With PET-MAD-S 1.6 (machine-learned potential), we obtain for ScIrSb (space group P-62m) a lowest zone-centre optic mode frequency (negative when imaginary) of -60.32 1/cm. Calculations on MgGa2GeN4 (space group #25) ((001) biaxial strain, ε = +2%) with PET-MAD-S 1.6 (machine-learned potential) yield a lowest zone-centre optic mode frequency (negative when imaginary) of 150.4 1/cm. Calculations on Zn2N (space group R-3m) with LDA yield a lowest zone-centre optic mode frequency (negative when imaginary) of 161.5 1/cm. Calculations on WVN2 (space group P63/mmc) with PET-OMat-S (machine-learned potential) yield a lowest zone-centre optic mode frequency (negative when imaginary) of 90.60 1/cm.